DFT results

Q: What does hybrid DFT (HSE06) give for Cl$_{S}$ in a sheet of GdSI (1 out of 12)?
A: The electron affinity χ is 3.71 eV.

Experimentally, SiO2 (phase not stated) has an electron affinity of 0.9 eV.
Task: estimate the AM05 result for the (001) surface of silica (SiO$_2$) (P2$_1$/c) (film thickness 4.1 Å).
Answer: electron affinity χ 2.37 eV

Task: estimate the DFT (r2SCAN) result for a 2D sheet of ordered GaTe$_{0.5}$Se$_{0.5}$.
Answer: electron affinity χ 3.80 eV

Q: What does DFT (r2SCAN) give for the (010) InZnCsP$_2$ surface (C2/m) (film thickness 8.3 Å)?
A: The electron affinity χ is 2.88 eV.

Q: What does DFT (r2SCAN) give for the (010) MoLuO$_4$Cl surface (P$\bar{1}$) (film thickness 11.9 Å)?
A: The electron affinity χ is 5.19 eV.

Task: estimate the DFT (r2SCAN) result for the (100) Zn$_2$Hg$_2$MgTe$_5$ surface (Imm2) (film thickness 6.7 Å).
Answer: electron affinity χ 3.83 eV

Task: estimate the hybrid DFT (HSE06) result for the (100) TeSO$_4$ surface (Ima2) (film thickness 9.9 Å).
Answer: electron affinity χ 3.99 eV

Task: estimate the rev-vdW-DF2 result for the (110) surface of CaSn2S3 (I4/mmm) (11.4 Å film).
Answer: electron affinity χ 3.05 eV

Q: What does DFT (r2SCAN) give for the (100) surface of Ga2STe2 (Imm2) (10.3 Å film)?
A: The electron affinity χ is 3.84 eV.

Task: estimate the DFT (r2SCAN) result for a 2D sheet of MoWSSe$_3$ (Pm) (thickness of 2 layers) (remark: doubtful).
Answer: electron affinity χ 4.43 eV

Task: estimate the HSE12s result for the (0001) trigonal InNa$_3$Cl$_6$ surface (film thickness 18.5 Å).
Answer: electron affinity χ 4.09 eV

Q: What does HSEsol+SOC give for the (110) anatase-type TaNO surface (film thickness 9.7 Å)?
A: The electron affinity χ is 3.95 eV.